When a Ga_Al center (6-fold site) in monoclinic Y3Ag2Al7 (space group C2/m) (1 in 21) is calculated with DFT-LDA, the density of states within about 0.4 eV of the Fermi level is 0.369 states/eV per atom. When a Cu_Ag center in tetragonal AgGa2Se4 (space group P-42m) (1 in 4) is calculated with DFT (r2SCAN), the density of states within about 0.4 eV of the Fermi level is 0.433 states/eV per atom. We ran WC on a neutral In-on-Pd antisite in HfPd2In (space group P4/mmm) (32-atom cell) and found that its density of states within about 0.4 eV of the Fermi level is 0.444 states/eV per atom. When a neutral V_Mg center in hexagonal Mg3Hf3Zr (space group P63/m) (28-atom cell) is calculated with DFT (PBEsol), the density of states within about 0.4 eV of the Fermi level is 0.904 states/eV per atom. We ran r²SCAN+SOC on CaMg4Sn3 (space group P4/mmm) and found that its density of states within about 0.4 eV of the Fermi level is 0.192 states/eV per atom. When a Pd_Al center in beta1-Cu3Al (25% Pd) is calculated with DFT-LDA, the density of states within about 0.4 eV of the Fermi level is 0.314 states/eV per atom. We ran hybrid DFT (HSE06) on a neutral Ru_Y center (8-fold site) in tetragonal Y3Ru2Ni (space group P4/mmm) (24-atom cell) and found that its density of states within about 0.4 eV of the Fermi level is 0.432 states/eV per atom, its spin polarisation near the Fermi level is -9.70 %, its net spin moment of the cell is 4.471 μB and its largest spin moment on one atom is 1.823 μB. When hcp Al (space group P63/mmc) is calculated with HSEsol, the density of states within about 0.4 eV of the Fermi level is 0.361 states/eV per atom. When hexagonal ZrAuZn4 (space group P6/mmm) is calculated with hybrid DFT (HSE06), the density of states within about 0.4 eV of the Fermi level is 0.333 states/eV per atom. When a neutral V_Zr center (3-fold site) in rhombohedral Zr4C3P (space group R-3m) (32-atom cell) is calculated with vdW-DF3-opt1, the density of states within about 0.4 eV of the Fermi level is 0.278 states/eV per atom. When Mo substituting for Ta in TiTa2W3 (space group P4/mmm) (1 in 8) is calculated with DFT (r2SCAN), the density of states within about 0.4 eV of the Fermi level is 0.967 states/eV per atom. We ran hybrid DFT (HSE06) on a neutral V_Hf center (next to 2 Hf, 4 In and 8 Zn) in orthorhombic Hf2Zn3In (space group Fmmm) (36-atom cell) and found that its density of states within about 0.4 eV of the Fermi level is 0.399 states/eV per atom.